We ran r2SCAN on the (10-11) face of In4 Ni1 Pt2 in R-3m (7.2 Å film) and found that its theoretical bandgap is 0.0 eV. We ran r2SCAN on NaLiMg4In2Se8 in Pm and found that its theoretical bandgap is 1.5 eV. We ran r2SCAN on a (001) surface slab of Ga2 Ge4 Ir4 Sr1 (about 9 Å thick (on the ordered crystal's own axes)) and found that its theoretical bandgap is 0.0 eV. When the (100) surface of Zr3As2 in Pnma (10.5 Å film) is calculated with HSE06, the theoretical bandgap is 0.0 eV. We ran HSE06 on the (010) face of Cd1 Hg1 Mg1 S3 in Imm2 (6.2 Å film) and found that its theoretical bandgap is 2.5 eV. When Au1 Ni2 Sb2 Sn2 in R-3m is calculated with r2SCAN, the theoretical bandgap is 0.0 eV. We ran HSE06 on Lu1 O8 Sc1 V2 in I-4 and found that its theoretical bandgap is 4.2 eV. When the (100) face of Mg1 Ni1 Sn2 in Cmmm (6.9 Å film) is calculated with HSE06, the theoretical bandgap is 0.0 eV. We ran HSE06 on the (100) face of Hf5 N4 in I4/m (14.2 Å film) and found that its theoretical bandgap is 0.0 eV. We ran HSE06 on KTi3O6 in P21/m and found that its theoretical bandgap is 0.0 eV. We ran HSE06 on Ca6Si2SO in C2/m and found that its theoretical bandgap is 1.2 eV. When the (010) face of Ga2 In1 P2 Sb1 in Imm2 (10.3 Å film) is calculated with r²SCAN+rVV10, the theoretical bandgap is 0.3 eV. We ran HSE06 on the (10-10) face of Co1 Ir2 Sc3 in P-3m1 (7.7 Å film) and found that its theoretical bandgap is 0.0 eV. We ran HSE06 on the (001) face of Cu2 La1 Ni1 in P-1 (18.0 Å film) and found that its theoretical bandgap is 0.0 eV. We ran HSE06 on the (100) face of As4 Ga1 In4 N1 in I-4 (9.1 Å film) and found that its theoretical bandgap is 1.5 eV. We ran HSE12 on a (100) surface slab of Co1 Ir2 Ni1 (about 7 Å thick, with Fe for the outermost Co) and found that its theoretical bandgap is 0.0 eV. We ran r2SCAN on Pt1 Y3 Zn2 in P-3m1 and found that its theoretical bandgap is 0.0 eV. When CsRbF4 in Cmmm is calculated with HISS+SOC, the theoretical bandgap is 0.0 eV. We ran HSE06 on the (100) surface of Y2Sc2Ge2N in I4/mmm (10.6 Å film) and found that its theoretical bandgap is 0.0 eV. When the (10-10) face of Mg1 Ni2 Si2 Y1 in P-3m1 (10.5 Å film) is calculated with HSE06, the theoretical bandgap is 0.0 eV. We ran r2SCAN on the (100) face of Ir1 Mn1 P2 Sr1 in I-4m2 (3.9 Å film) and found that its theoretical bandgap is 0.0 eV. We ran rVV10 on an ultrathin sheet of Se6 Sn2 Zr1 in R-3 (1 layer) and found that its theoretical bandgap is 0.2 eV. We ran HSEsol on the (111) face of Cu1 Sn2 in Fm-3m (14.8 Å film) and found that its theoretical bandgap is 0.0 eV. When the (100) face of Co4 Ni8 Pt1 in C2/m (3.9 Å film) is calculated with PBEsol+DMFT, the theoretical bandgap is 0.0 eV.